Computed values

F2 Li1 Mn3 S4 (space group P-3m1, #164), -1% strain applied along the [11-20] axis by rVV10 -> net moment 1.2 μB per atom
Ag1 Al3 As2 Se2 (space group P-4m2, #115) by GGA-PBEsol -> hole mass (harmonic mean over directions) 0.304 m_e, shear modulus (Hill average) 25.72 GPa, Young's modulus (Hill average) 68.32 GPa, elastic constant C11 112.0 GPa, elastic constant C12 32.51 GPa
beta-MoNi4, (001) plane strained biaxially by +3%, remaining dimensions unchanged by GGA-PBEsol (remark: without LO-TO splitting) -> top optical phonon 232 cm⁻¹
F6 Sc1 Zr1 (space group Fm-3m, #225) by HSE -> energy of formation -3.8 eV per atom
Cu2 In1 (space group Fd-3m, #227) by r²SCAN (remark: doubtful: the average over energy may be far from the value at the Fermi level itself, and can even change the other way) -> density of states within about 0.2 eV of the Fermi level 0.223 states/eV per atom
CuC2NH2Br (space group P-1, #2), under biaxial strain of +2.4% in the (010) plane by HSE06+D3(BJ) -> lowest optical phonon at the zone centre (negative if imaginary) 47.47 cm⁻¹
ordered Sc0.5Al0.5BN2 (space group Pm, #6) by HSE -> computed smallest direct gap 3.577 eV
Li3 O4 Rh1 (space group Cmmm, #65), under biaxial strain of +2% in the (010) plane by GGA-PBEsol -> highest zone-centre vibration of the computed cell 662.8 cm⁻¹, largest spin moment on one atom 0.838 μB, energy relative to the unstrained cell 3.522 meV/atom, mean in-plane stress, positive in tension 3.121 GPa